## monoclinic Sn2Nb2O7 [C2/m, #12]
DFT-r2SCAN results
density: 5.66 g/cm³
energy above competing phases: 100 meV/atom
cohesive energy: 5.84 eV/atom

## cubic In3ClF2 [P213, #198]
DFT-r2SCAN results
density: 4.74 g/cm³
energy above competing phases: 81 meV/atom
cohesive energy: 3.20 eV/atom

## rhombohedral YZr4N2 [R-3m, #166]
DFT-r2SCAN results
density: 6.39 g/cm³
energy above competing phases: 87 meV/atom
cohesive energy: 6.30 eV/atom
states at Fermi level: 0.69 per eV per atom

## trigonal MgBe2N2 [P-3m1, #164]
vdW-DF-cx results
density: 3.05 g/cm³
energy above competing phases: -98 meV/atom